{"formula": "zinc-blende CSi", "case": "C–C defect pair (C_Si–C_Si), 3C polytype, charge +1, spin 1/2, about Cs symmetry, nucleus: C with 4 Si at 1.88 to 1.89 Å, 2.93 Å from the atom with the most spin, mean of 2 alike", "xc": "HSE", "smallest-magnitude principal component of the carbon-13 HFC tensor [MHz]": 10.4, "principal ¹³C hyperfine coupling constant of intermediate magnitude [MHz]": 10.7, "¹³C hyperfine tensor eigenvalue with the largest absolute value [MHz]": 22.4, "core-polarization contribution to the ¹³C isotropic hyperfine coupling constant [MHz]": -3.94}
{"formula": "C", "sg": "Fd-3m", "case": "Ag on C's site, charge -1, spin 1, about C3v symmetry, nucleus: C with 4 C at 1.54 to 1.57 Å, 2.93 Å from the atom with the most spin, mean of 6 alike", "xc": "HSE", "smallest-magnitude principal component of the carbon-13 HFC tensor [MHz]": 3.43, "principal ¹³C hyperfine coupling constant of intermediate magnitude [MHz]": 3.64, "¹³C hyperfine tensor eigenvalue with the largest absolute value [MHz]": 5.41, "core-polarization contribution to the ¹³C isotropic hyperfine coupling constant [MHz]": -0.46}